- tetragonal ordered Sn₀.₈₇₅Ge₀.₁₂₅S₀.₂₅Se₀.₅Te₀.₂₅ (I4mm, No. 107): hybrid DFT (HSE06) (remark: doubtful: it includes the strain energy of another functional's geometry) mixing enthalpy with respect to P4mm Sn₄SSe₂Te and P4mm Ge₄SSe₂Te -1.330 meV atom⁻¹
- tetragonal ordered Sn₀.₃₇₅Ge₀.₆₂₅S₀.₂₅Se₀.₅Te₀.₂₅ (I4mm, No. 107): DFT-LDA (remark: doubtful: it includes the strain energy of another functional's geometry) mixing enthalpy with respect to P4mm Sn₄SSe₂Te and P4mm Ge₄SSe₂Te -1.808 meV atom⁻¹